Compound; Space group; Functional; Remark; E_form [eV atom⁻¹]
tetragonal Mg3Y2Sc; P4/mmm, no. 123; HSE06; doubtful: it includes the strain energy of another functional's geometry; -0.11
tetragonal NaMgP; P4/nmm, no. 129; RPA@r2SCAN; -; -0.80